Simulation summary

| compound | symmetry | case | method | remark | total sodium spin population [electrons] | total oxygen spin population [electrons] | total strontium spin population [electrons] | total titanium spin population [electrons] |
|---|---|---|---|---|---|---|---|---|
| tetragonal SrTiO3 | I4/mcm | Na on Sr's site next to Na on Sr's site, charge -1, spin 1/2, about C1 symmetry | HSE06 hybrid DFT | this charge is never the stable one; some of the distortion may be the host's own | 0.00 | 1.08 | -0.01 | -0.07 |